DFT results

CrVF5 (space group C2/c, #15) by DFT-PBE → calculated band gap 0.08 eV
Hf6Co16Si7 (space group Fm-3m, #225) by DFT (r2SCAN) → density 10.17 g/cm³, energy above competing phases -64 meV/atom, cohesive energy 5.66 eV/atom, states at Fermi level 0.39 per eV per atom